Simulation summary

According to PBEsol, Al4OsLa (No. 51) (+2.4% biaxial strain in the (010) plane) (remark: doubtful) has an energy relative to the unstrained cell of 10.06 meV/atom.
According to r²SCAN, Li10SiP2Se12 (No. 105) (+0.5% uniaxial strain along [100]) has an energy relative to the unstrained cell of 0.045 meV/atom and a uniaxial stress, positive in tension of 0.131 GPa.
According to r²SCAN, ordered Mg0.5Zn0.5Ge0.5Si0.5As2 (No. 82) (+2.4% uniaxial strain along [110], other dimensions held) has an energy relative to the unstrained cell of 4.797 meV/atom and a uniaxial stress, positive in tension of 2.726 GPa.
According to PBEsol, HfO2 (P42/nmc) (+1.5% shear strain between [001] and [110]) has an energy relative to the unstrained cell of 0.164 meV/atom and a shear stress of 0.552 GPa.
According to r2SCAN-L, Pb7SnSe8 (Fm-3m) (+1% biaxial strain in the (001) plane) has an energy relative to the unstrained cell of 2.286 meV/atom and a mean in-plane stress, positive in tension of 1.256 GPa.
At the Stillinger-Weber (force field) level, ordered Cd0.375Zn0.625Se0.5Te0.5 (No. 160) (-0.75% uniaxial strain along [0001]) shows an energy relative to the unstrained cell of 0.366 meV/atom and a uniaxial stress, positive in tension of -0.565 GPa.
According to LDA, Au3Cr (No. 221) (+2% biaxial strain in the (001) plane) (remark: doubtful) has an energy relative to the unstrained cell of 3.764 meV/atom.
According to CHGNet 0.3.0 (machine-learned potential), Gd2B3C2 (Cmmm) (-0.75% uniaxial strain along [001]) has an energy relative to the unstrained cell of 0.279 meV/atom and a uniaxial stress, positive in tension of -0.960 GPa.
At the PBEsol level, V5Ba5O14 (No. 164) (+0.5% biaxial strain in the (0001) plane) (remark: doubtful) shows an energy relative to the unstrained cell of 0.406 meV/atom and a mean in-plane stress, positive in tension of 1.035 GPa.
According to MACE-MPA-0 (machine-learned potential), Al4IrNiLu2 (No. 38) (+3% biaxial strain in the (010) plane, other dimensions held) has an energy relative to the unstrained cell of 19.90 meV/atom and a mean in-plane stress, positive in tension of 5.643 GPa.
According to r2SCAN+D4, Sb4Te3 (R-3m) (-4.5% uniaxial strain along [11-20]) has an energy relative to the unstrained cell of 11.16 meV/atom and a uniaxial stress, positive in tension of -2.525 GPa.
At the PET-OMat-S (machine-learned potential) level, MoNi3 (Pmmn) (-1.2% biaxial strain in the (010) plane) shows an energy relative to the unstrained cell of 4.379 meV/atom and a mean in-plane stress, positive in tension of -4.965 GPa.